Simulation summary

formula; symmetry; case; functional; remark; result
FeCoPdNi; Pmmm; -3% biaxial strain in the (100) plane; DFT (PBEsol); doubtful; mean carrier speed at the Fermi energy 3.368 10⁵ m/s
TaN; #194; -; DFT (PBE); doubtful; mean carrier speed at the Fermi energy 5.337 10⁵ m/s
AgPtAu₂; #187; -; r2SCAN meta-GGA; doubtful; mean carrier speed at the Fermi energy 9.647 10⁵ m/s
Fe₂PBr; #166; at 3 GPa; DFT (PBEsol); -; "mean carrier speed at the Fermi energy 1.581 10⁵ m/s; highest spin magnetic moment among all atomic sites 0.992 μB"